Computed values

A two-dimensional crystal of GeSb2Se4 [R3m] (layer count 1) was studied in vdW-DF2 (remark: doubtful), where its work function equals 6.1 eV.
the NiPtSi2 (100) surface [Pmn21] (d_slab = 7.0 Å) was studied in DFT (PBE), where its work function equals 4.8 eV.